DFT results

formula	space group	system	functional	remark	result
rhombohedral LaCdPS	R-3m	-	GGA-PBEsol	-	elastic constant C33 98.19 GPa; elastic constant C44 31.68 GPa; Poisson's ratio (Hill average) 0.311; longitudinal speed of sound in a polycrystal 4.377 km/s; transverse speed of sound in a polycrystal 2.290 km/s; elastic Debye temperature 264.5 K
rhombohedral ZrNb3Se8	R-3m	biaxial ε∥ = -2.4%, (0001) plane	HSE	-	calculated band gap 0.0 eV
monoclinic AgCNS	-	shear strain of +2.25% between the [100] and [010] directions	r²SCAN	-	calculated smallest direct gap 2.971 eV
rhombohedral carbon dioxide	R-3c	at p = 1 GPa	HSE06+D3	-	calculated band gap 8.5 eV
monoclinic LaY5Sb6	C2/m	-	AM05	-	calculated band gap 0.0 eV
rhombohedral Ga7N2As3Sb2	R3m	at p = 0.5 GPa	BEEF-vdW	-	calculated band gap 0.0 eV
hexagonal SrMgGe4	P6/mmm	-	DFT-LDA	doubtful	density of states within about 0.2 eV of the Fermi level 0.390 states/eV per atom
orthorhombic BaP2O4H4	Ccce	+1% [001] uniaxial strain, lateral dimensions fixed	MS-B86bl	-	hole mass (harmonic mean over directions) 1.560 m_e